First-principles data

WOCl2(a) → WOCl(a) + Cl(a) on the W(110) facet was studied in harmonic transition-state theory on RPBE//rev-vdW-DF2, where its base-10 logarithm of the forward reaction rate constant in s⁻¹ at 200 °C equals 10.0, its base-10 logarithm of the forward reaction rate constant in s⁻¹ at 300 °C equals 10.5, its base-10 logarithm of the forward reaction rate constant in s⁻¹ at 400 °C equals 10.8 and its 300 °C reverse rate constant per site at unit coverages, log10(k/s⁻¹) equals 4.6.
the reaction Ti(CH3CH(CH3)O)4* → Ti(CH3CH(CH3)O)3(CH3C(CH3)O)* + H* on Si-terminated C54-TiSi2(111) was studied in harmonic transition-state theory on RPBE//rev-vdW-DF2 (remark: DFT didn't follow the whole path; the reactant is unbound in this method, so this means little), where its base-10 logarithm of the forward reaction rate constant in s⁻¹ at 200 °C equals -0.6, its base-10 logarithm of the forward reaction rate constant in s⁻¹ at 300 °C equals 1.7 and its base-10 logarithm of the forward reaction rate constant in s⁻¹ at 400 °C equals 3.4.
Within harmonic transition-state theory on optB88-vdW//rev-vdW-DF2, the reaction Al(dmap)I* → Al(dmap)* + I* on Al-terminated θ-CuAl2(001) (dmap: 1-dimethylamino-2-propoxide) (remark: the same calculation in rev-vdW-DF2 missed its lab check on barriers) is found to have a base-10 logarithm of the forward reaction rate constant in s⁻¹ at 200 °C of 8.9, a base-10 logarithm of the forward reaction rate constant in s⁻¹ at 300 °C of 9.5 and a base-10 logarithm of the forward reaction rate constant in s⁻¹ at 400 °C of 9.9.
Within harmonic transition-state theory on rev-vdW-DF2, the reaction CCHCHCHC(C)CHC* + O* → CCHC(C)CHCHCC* + OH* on Ru(0001) (remark: this method missed its lab check on barriers) is found to have a log10 of the forward reaction rate per site in s⁻¹ at unit coverages and 200 °C of -6.1, a log10 of the forward reaction rate per site in s⁻¹ at unit coverages and 300 °C of -2.7, a log10 of the forward reaction rate per site in s⁻¹ at unit coverages and 400 °C of -0.2 and a 300 °C reverse rate constant per site at unit coverages, log10(k/s⁻¹) of 5.1.
the reaction Ir(EtCp)(chd)* → Ir(cyclo[C(CHCH3)CHCHCHCH])(chd)* + H* on Ir(111) precovered with 1.2 (EtCp) per nm² (1.61 nm² cell, chd: 1,3-cyclohexadiene) was studied in harmonic transition-state theory on r²SCAN+rVV10//rev-vdW-DF2 (remark: the same calculation in rev-vdW-DF2 missed its lab check on clean surfaces' barriers; may be too fast, as any rise to the separated fragments isn't counted), where its base-10 logarithm of the forward reaction rate constant in s⁻¹ at 200 °C equals 5.8, its base-10 logarithm of the forward reaction rate constant in s⁻¹ at 300 °C equals 7.1 and its base-10 logarithm of the forward reaction rate constant in s⁻¹ at 400 °C equals 8.0.
Within harmonic transition-state theory on r²SCAN+rVV10//rev-vdW-DF2, the reaction CHCC* → CCC* + H* on Al-terminated Al3Ta(110) (remark: the same calculation in rev-vdW-DF2 missed its lab check on barriers) is found to have a base-10 logarithm of the forward reaction rate constant in s⁻¹ at 200 °C of -4.7, a base-10 logarithm of the forward reaction rate constant in s⁻¹ at 300 °C of -1.5, a base-10 logarithm of the forward reaction rate constant in s⁻¹ at 400 °C of 0.7 and a 300 °C reverse rate constant per site at unit coverages, log10(k/s⁻¹) of 1.2.
the surface reaction Co(CO)(NO)_ads → Co(NO)_ads + CO_ads over Co(0001) was studied in harmonic transition-state theory on r²SCAN+rVV10//rev-vdW-DF2 (remark: the same calculation in rev-vdW-DF2 missed its lab check on barriers; a ligand is bound by another atom than usual), where its base-10 logarithm of the forward reaction rate constant in s⁻¹ at 200 °C equals 11.4, its base-10 logarithm of the forward reaction rate constant in s⁻¹ at 300 °C equals 11.7, its base-10 logarithm of the forward reaction rate constant in s⁻¹ at 400 °C equals 12.0 and its 300 °C reverse rate constant per site at unit coverages, log10(k/s⁻¹) equals 12.6.
Within harmonic transition-state theory on optB88-vdW//rev-vdW-DF2, the reaction SiHI* → SiI* + H* on Si-terminated NbSi2(10-12) (remark: the same calculation in rev-vdW-DF2 missed its lab check on barriers) is found to have a base-10 logarithm of the forward reaction rate constant in s⁻¹ at 200 °C of 13.0, a base-10 logarithm of the forward reaction rate constant in s⁻¹ at 300 °C of 13.0 and a base-10 logarithm of the forward reaction rate constant in s⁻¹ at 400 °C of 13.1.
the reaction Zr(N(CH3)2)* + H* → Zr* + HN(CH3)2* on Si-terminated ZrSi2(021) (axes c < a < b) was studied in harmonic transition-state theory on rev-vdW-DF2 (remark: this method missed its lab check on barriers), where its log10 of the forward reaction rate per site in s⁻¹ at unit coverages and 200 °C equals -10.6, its log10 of the forward reaction rate per site in s⁻¹ at unit coverages and 300 °C equals -6.7, its log10 of the forward reaction rate per site in s⁻¹ at unit coverages and 400 °C equals -3.9 and its 300 °C reverse rate constant per site at unit coverages, log10(k/s⁻¹) equals 4.7.
Within harmonic transition-state theory on r²SCAN+rVV10//rev-vdW-DF2, the surface reaction CH3CHNCH3* → CH3CNCH3* + H* on the Si-terminated MnP-type RhSi(011) surface (axes b < a < c) (remark: the same calculation in rev-vdW-DF2 missed its lab check on barriers) is found to have a base-10 logarithm of the forward reaction rate constant in s⁻¹ at 200 °C of 5.6, a base-10 logarithm of the forward reaction rate constant in s⁻¹ at 300 °C of 6.8, a base-10 logarithm of the forward reaction rate constant in s⁻¹ at 400 °C of 7.5, a 300 °C reverse rate constant per site at unit coverages, log10(k/s⁻¹) of 5.9 and a base-10 logarithm of the reactive sticking coefficient at 300 °C of 0.0.
the dissociation of adsorbed CHNH2 into adsorbed CHNH and H on Mo/Si-terminated tetragonal MoSi2(110) was studied in harmonic transition-state theory on optB88-vdW//rev-vdW-DF2 (remark: the same calculation in rev-vdW-DF2 missed its lab check on barriers), where its base-10 logarithm of the forward reaction rate constant in s⁻¹ at 200 °C equals 4.2, its base-10 logarithm of the forward reaction rate constant in s⁻¹ at 300 °C equals 5.7, its base-10 logarithm of the forward reaction rate constant in s⁻¹ at 400 °C equals 6.8 and its 300 °C reverse rate constant per site at unit coverages, log10(k/s⁻¹) equals -1.4.
the dissociation of Co(CH3CH(CH3)NC(CH2)NCH(CH3)CH3)* into Co* and CH3CH(CH3)NC(CH2)NCH(CH3)CH3* on Si-terminated CoSi2(111) was studied in harmonic transition-state theory on r²SCAN+rVV10//rev-vdW-DF2 (remark: the same calculation in rev-vdW-DF2 missed its lab check on barriers; the saddle has no imaginary mode on a rigid slab; DFT didn't follow the whole path; the saddle is mainly another motion than the bond's breaking), where its base-10 logarithm of the forward reaction rate constant in s⁻¹ at 200 °C equals -2.5, its base-10 logarithm of the forward reaction rate constant in s⁻¹ at 300 °C equals 0.2, its base-10 logarithm of the forward reaction rate constant in s⁻¹ at 400 °C equals 2.2 and its 300 °C reverse rate constant per site at unit coverages, log10(k/s⁻¹) equals -1.8.